Crystal, Symmetry, System, Method, Remark, Result
TiSi, "Pnma, orthorhombic", "Y in solid solution, rich limits set by the pure elements or spontaneous vacancies, ignoring other compounds", r2SCAN meta-GGA, this method missed its lab check, "Q (V_Ti mechanism, equilibrium, Ti-rich, from the most stable site) 6.65 eV; equilibrium activation energy for diffusion by the Ti vacancy mechanism, relative to its most stable site (Si-rich limit) 5.04 eV"
TiRu, "Pm3̄m, cubic", "Hf in solid solution, rich limits set by the pure elements or spontaneous vacancies, ignoring other compounds", r2SCAN meta-GGA, this method missed its lab check, "equilibrium activation energy for diffusion by the Ti vacancy mechanism, relative to its most stable site (Ru-rich limit) 4.84 eV; Q (V_Ti mechanism, equilibrium, Ti-rich, from the most stable site) 6.53 eV"
TiSi₂, "Cmcm, orthorhombic", "V in solid solution, rich limits set by the pure elements or spontaneous vacancies, ignoring other compounds", optB86b-vdW on r2SCAN geometries, the same calculation in r2SCAN missed its lab check; this route is in doubt, "Q (V_Ti mechanism, equilibrium, Ti-rich, from the most stable site) 8.52 eV; equilibrium activation energy for diffusion by the Ti vacancy mechanism, relative to its most stable site (Si-rich limit) 5.69 eV"